Simulation summary

B₁₀Ba₂O₁₇ (No. 2), conduction-band electrons by HSE06 + spin-orbit coupling → S (900 K, doping 1e+18 cm⁻³) -678 μV K⁻¹, S (900 K, doping 1e+19 cm⁻³) -480 μV K⁻¹, S (900 K, doping 1e+20 cm⁻³) -288 μV K⁻¹, S (900 K, doping 1e+21 cm⁻³) -126 μV K⁻¹
Ba₇O₂₄SrTi₈ (No. 107), conduction-band electrons by HSE06 + spin-orbit coupling → S (900 K, doping 1e+18 cm⁻³) -665 μV K⁻¹, S (900 K, doping 1e+19 cm⁻³) -467 μV K⁻¹, S (900 K, doping 1e+20 cm⁻³) -272 μV K⁻¹, S (900 K, doping 1e+21 cm⁻³) -99 μV K⁻¹
GeO₈P₂Pb (No. 15), conduction-band electrons by r²SCAN + spin-orbit coupling → S (900 K, doping 1e+18 cm⁻³) -662 μV K⁻¹, S (900 K, doping 1e+19 cm⁻³) -464 μV K⁻¹, S (900 K, doping 1e+20 cm⁻³) -271 μV K⁻¹, S (900 K, doping 1e+21 cm⁻³) -106 μV K⁻¹
H₈Li₃N₄Na (No. 82), free holes by r²SCAN + spin-orbit coupling (remark: The holes are so heavy that they may hop rather than move in bands, which the calculation assumes) → S (900 K, doping 1e+18 cm⁻³) 883 μV K⁻¹, S (900 K, doping 1e+19 cm⁻³) 684 μV K⁻¹, S (900 K, doping 1e+20 cm⁻³) 486 μV K⁻¹, S (900 K, doping 1e+21 cm⁻³) 286 μV K⁻¹
B₃O₆Sb (No. 5), free holes by r²SCAN + spin-orbit coupling → S (900 K, doping 1e+18 cm⁻³) 790 μV K⁻¹, S (900 K, doping 1e+19 cm⁻³) 592 μV K⁻¹, S (900 K, doping 1e+20 cm⁻³) 394 μV K⁻¹, S (900 K, doping 1e+21 cm⁻³) 202 μV K⁻¹
4H-SeZn, free holes by HSE06 + spin-orbit coupling → S (900 K, doping 1e+18 cm⁻³) 643 μV K⁻¹, S (900 K, doping 1e+19 cm⁻³) 446 μV K⁻¹, S (900 K, doping 1e+20 cm⁻³) 252 μV K⁻¹, S (900 K, doping 1e+21 cm⁻³) 100 μV K⁻¹
GeSb2Te4 (R3m), holes by HSE06 + spin-orbit coupling → S (900 K, doping 1e+18 cm⁻³) 18 μV K⁻¹, S (900 K, doping 1e+19 cm⁻³) 30 μV K⁻¹, S (900 K, doping 1e+20 cm⁻³) 96 μV K⁻¹, S (900 K, doping 1e+21 cm⁻³) 59 μV K⁻¹
Bi₃InSe₈Sn₂ (No. 12), conduction-band electrons by r²SCAN + spin-orbit coupling (remark: The undoped crystal's own electrons and holes change the coefficient by 10 μV/K or more up to 10¹⁹ per cm³ at 300 K, up to 10¹⁹ at 600 K and up to 10²⁰ at 900 K, and the second set's often at heavier doping and lower temperature too. Those values hang on the gap, and on giving electrons and holes the same relaxation time. r2SCAN usually makes a gap too narrow. HSE06 gives these bands a gap of 0.08 eV) → S (900 K, doping 1e+18 cm⁻³) -56 μV K⁻¹, S (900 K, doping 1e+19 cm⁻³) -60 μV K⁻¹, S (900 K, doping 1e+20 cm⁻³) -72 μV K⁻¹
As₇BiGa₈ (No. 216), free holes by r²SCAN + spin-orbit coupling (remark: The undoped crystal's own electrons and holes change the coefficient by 10 μV/K or more up to 10¹⁹ per cm³ at 300 K, up to 10¹⁹ at 600 K and up to 10²⁰ at 900 K, and the second set's often at heavier doping and lower temperature too. Those values, of which some even have their sign reversed, hang on the gap, and on giving electrons and holes the same relaxation time. r2SCAN can close a real gap) → S (900 K, doping 1e+18 cm⁻³) -51 μV K⁻¹, S (900 K, doping 1e+19 cm⁻³) 46 μV K⁻¹, S (900 K, doping 1e+20 cm⁻³) 179 μV K⁻¹, S (900 K, doping 1e+21 cm⁻³) 69 μV K⁻¹
AlCuSSe (No. 24), free holes by r²SCAN + spin-orbit coupling → S (900 K, doping 1e+18 cm⁻³) 807 μV K⁻¹, S (900 K, doping 1e+19 cm⁻³) 609 μV K⁻¹, S (900 K, doping 1e+20 cm⁻³) 412 μV K⁻¹, S (900 K, doping 1e+21 cm⁻³) 225 μV K⁻¹
PbTe₂ (No. 205), free holes by r²SCAN + spin-orbit coupling (remark: The undoped crystal's own electrons and holes change the coefficient by 10 μV/K or more up to 10¹⁹ per cm³ at 300 K, up to 10¹⁹ at 600 K and up to 10²⁰ at 900 K, and the second set's often at heavier doping and lower temperature too. Those values hang on the gap, and on giving electrons and holes the same relaxation time. r2SCAN can close a real gap. HSE06 gives these bands no gap) → S (900 K, doping 1e+18 cm⁻³) 56 μV K⁻¹, S (900 K, doping 1e+19 cm⁻³) 65 μV K⁻¹, S (900 K, doping 1e+20 cm⁻³) 104 μV K⁻¹
Hf2ZrPt4Sb4 (I-42m), electrons by HSE06 + spin-orbit coupling → S (900 K, doping 1e+18 cm⁻³) -711 μV K⁻¹, S (900 K, doping 1e+19 cm⁻³) -516 μV K⁻¹, S (900 K, doping 1e+20 cm⁻³) -326 μV K⁻¹, S (900 K, doping 1e+21 cm⁻³) -157 μV K⁻¹
CaCu₂S₂ (No. 164), conduction-band electrons by r²SCAN + spin-orbit coupling → S (900 K, doping 1e+18 cm⁻³) -482 μV K⁻¹, S (900 K, doping 1e+19 cm⁻³) -292 μV K⁻¹, S (900 K, doping 1e+20 cm⁻³) -166 μV K⁻¹, S (900 K, doping 1e+21 cm⁻³) -146 μV K⁻¹
BaO₈V₂Zr (No. 164), free holes by r²SCAN + spin-orbit coupling → S (900 K, doping 1e+18 cm⁻³) 802 μV K⁻¹, S (900 K, doping 1e+19 cm⁻³) 604 μV K⁻¹, S (900 K, doping 1e+20 cm⁻³) 407 μV K⁻¹, S (900 K, doping 1e+21 cm⁻³) 221 μV K⁻¹
TbBi (Fm-3m), electrons by DFT-HSE06 → S (900 K, doping 1e+18 cm⁻³) -13 μV K⁻¹, S (900 K, doping 1e+19 cm⁻³) -13 μV K⁻¹, S (900 K, doping 1e+20 cm⁻³) -15 μV K⁻¹, S (900 K, doping 1e+21 cm⁻³) -24 μV K⁻¹
SrHfO3 (Cmcm), electrons by HSE06 + spin-orbit coupling → S (900 K, doping 1e+18 cm⁻³) -621 μV K⁻¹, S (900 K, doping 1e+19 cm⁻³) -424 μV K⁻¹, S (900 K, doping 1e+20 cm⁻³) -239 μV K⁻¹, S (900 K, doping 1e+21 cm⁻³) -113 μV K⁻¹
Ag₂AlInSe₄ (No. 82), conduction-band electrons by r²SCAN + spin-orbit coupling → S (900 K, doping 1e+18 cm⁻³) -384 μV K⁻¹, S (900 K, doping 1e+19 cm⁻³) -199 μV K⁻¹, S (900 K, doping 1e+20 cm⁻³) -72 μV K⁻¹
Cd₄S₆Si (No. 9), conduction-band electrons by r²SCAN + spin-orbit coupling → S (900 K, doping 1e+18 cm⁻³) -450 μV K⁻¹, S (900 K, doping 1e+19 cm⁻³) -257 μV K⁻¹, S (900 K, doping 1e+20 cm⁻³) -101 μV K⁻¹
Cl₃CsPd (No. 72), conduction-band electrons by r²SCAN + spin-orbit coupling → S (900 K, doping 1e+18 cm⁻³) -775 μV K⁻¹, S (900 K, doping 1e+19 cm⁻³) -578 μV K⁻¹, S (900 K, doping 1e+20 cm⁻³) -379 μV K⁻¹, S (900 K, doping 1e+21 cm⁻³) -175 μV K⁻¹
B32 AlLi, conduction-band electrons by HSE06 + spin-orbit coupling → S (900 K, doping 1e+18 cm⁻³) -22 μV K⁻¹, S (900 K, doping 1e+19 cm⁻³) -22 μV K⁻¹, S (900 K, doping 1e+20 cm⁻³) -28 μV K⁻¹, S (900 K, doping 1e+21 cm⁻³) -64 μV K⁻¹
CsDyS2 (P63/mmc), electrons by r²SCAN + spin-orbit coupling → S (900 K, doping 1e+18 cm⁻³) -656 μV K⁻¹, S (900 K, doping 1e+19 cm⁻³) -458 μV K⁻¹, S (900 K, doping 1e+20 cm⁻³) -263 μV K⁻¹, S (900 K, doping 1e+21 cm⁻³) -96 μV K⁻¹
AlB2-type B₂Ti, free holes by r²SCAN + spin-orbit coupling (remark: The undoped crystal's own electrons and holes change the coefficient by 10 μV/K or more up to 10²¹ per cm³ at 300 K, up to 10²¹ at 600 K and up to 10²¹ at 900 K, and the second set's often at heavier doping and lower temperature too. Those values, of which some even have their sign reversed, hang on the overlap, and on giving electrons and holes the same relaxation time. r2SCAN can close a real gap) → S (900 K, doping 1e+18 cm⁻³) -46 μV K⁻¹, S (900 K, doping 1e+19 cm⁻³) -46 μV K⁻¹, S (900 K, doping 1e+20 cm⁻³) -46 μV K⁻¹, S (900 K, doping 1e+21 cm⁻³) -40 μV K⁻¹
BaSrO2 (P4/mmm), holes by r²SCAN + spin-orbit coupling → S (900 K, doping 1e+18 cm⁻³) 768 μV K⁻¹, S (900 K, doping 1e+19 cm⁻³) 570 μV K⁻¹, S (900 K, doping 1e+20 cm⁻³) 375 μV K⁻¹, S (900 K, doping 1e+21 cm⁻³) 200 μV K⁻¹
AlGa₂La₃O₉ (No. 164), conduction-band electrons by HSE06 + spin-orbit coupling → S (900 K, doping 1e+18 cm⁻³) -601 μV K⁻¹, S (900 K, doping 1e+19 cm⁻³) -404 μV K⁻¹, S (900 K, doping 1e+20 cm⁻³) -213 μV K⁻¹, S (900 K, doping 1e+21 cm⁻³) -76 μV K⁻¹